Simulation summary

| Formula | Symmetry | Theory | Result |
|---|---|---|---|
| CaCu2Ga | R-3m | DFT (r2SCAN) | g(E$_{F}$) 0.38 per eV per atom |
| K$_{2}$BrCl$_{8}$ | #2 | r2SCAN+rVV10 | closest Cl–Cl contact distance 2.21 Å; Br–Cl nearest-neighbor distance 2.33 Å; K–Cl nearest-neighbor distance 3.13 Å |